We ran rev-vdW-DF2 with HSE06 band edges on P on O's site in rhombohedral BaTiO3 (R3m) (with the pure elements as reservoirs) (remark: an unsure finite-size correction; not checked against measurements) and found that its defect formation energy E^f for a mid-gap Fermi level is 4.91 eV and its energetically most favorable charge state, Fermi level halfway between VBM and CBM is 5 e.

When GaP (F-43m) with Be on 6.25% of the Ga sites (1.5×10²¹ cm⁻³) (periodic array of neutral dopants, at the undoped r2SCAN lattice, no spin-orbit coupling) is calculated with TASK on r2SCAN geometries (remark: the same calculation in HSE06 missed its lab check), the m*$_{opt}$ (holes) is 0.470 m_0 and the ω$_{p}$ (unscreened) is 2.13 eV.

We ran rev-vdW-DF2 on atomic Cl on Si-terminated Mo$_{3}$Si(110) with 8.9 Si per nm² preadsorbed (1.35 nm² cell) and found that its shortest adsorbate-to-substrate Cl–Si bond distance is 2.09 Å.

When the reaction Ni(CH2CHCH2)(Cp)* → Ni(cyclo[CCHCHCHCH])(CH2CHCH2)* + H* on Al/Ni-terminated NiAl(110) precovered with 3.0 (Cp) per nm² (1.64 nm² cell) is calculated with rev-vdW-DF2 (remark: this method missed its lab check on clean surfaces' barriers), the E$_{TS}$ − E$_{IS}$, with the adsorbed reactant as initial state is 1.68 eV and the transition-state level on the energy profile, with the gas-phase reactant as zero is 1.13 eV.

We ran HSE06 on r2SCAN geometries on a Ga atom (bonded to 4 O; to 5 O without the defect; 3.86 Å from the defect) at an O vacancy holding two H (charge 0; as two H on metals; the missing O was bonded to 2 In and 1 Ga; nearest metals In at 1.8 Å, Ga at 2.0 Å, In at 2.9 Å, Zn at 3.1 Å and In at 3.3 Å) in a-In–Ga–Zn–O with cation ratio In:Ga:Zn = 3:1:1 (remark: such values missed their lab check; a learned potential made the glass; includes a lasting rearrangement of the glass) and found that its ⁷¹Ga QCC (C_Q) is -29.4 MHz.

We ran r2SCAN+rVV10 on B1-phase Al$_{0.67}$Sc$_{0.33}$N with Ca occupying 4.17% and Hf occupying 4.17% of cation sites (stress-free, one quasi-random Al28Sc16Hf2Ca2N48 cell) and found that its Hf effective coordination number is 5.9, its average bond length of Hf is 2.158 Å, its N effective coordination number is 5.7 and its average bond length of N is 2.119 Å.

When Zn on Ga's site next to a vacancy of Ga in InGaZnO4 (P2/m) (with its cations ordered, net spin 3 μB at charge +1 and 2 μB at charge 0, in a metastable form at charge +1) is calculated with HSE06 + one-dimensional multiphonon theory (remark: the same atoms are lower as another defect; the carrier changes its orbital on the way; from an extrapolated curve; other routes probably dominate; depends on where the coupling is taken; such values missed their lab check badly, and real capture can be far faster), the electron capture cross section by direct multiphonon emission at 300 K for the defect in charge state +1 is 5.4e-22 cm², the electron capture cross section by direct multiphonon emission at 150 K for the defect in charge state +1 is 1.2e-23 cm², the electron capture cross section by direct multiphonon emission at 450 K for the defect in charge state +1 is 9.2e-21 cm², the electron capture coefficient C$_{n}$ at 300 K by direct multiphonon capture, initial charge state +1 is 1.3e-14 cm³/s and the apparent activation energy for thermally activated electron capture, from σ$_{n}$(T) near 300 K, capture at charge +1 is 0.18 eV.

When RhCl(PF₃)₂_ads on rhodium (100) is calculated with optB88-vdW//rev-vdW-DF2 (remark: the same calculation in rev-vdW-DF2 missed its lab check; a bond is so stretched that an adsorbate may be little more than its pieces; some starts fell apart, so it may be short-lived), the adsorption energy (negative values indicate binding) is -4.00 eV and the formation energy w.r.t. Rh(s) + HCl(g) + HF(g) + PH$_{3}$(g) + H$_{2}$(g) is -7.02 eV.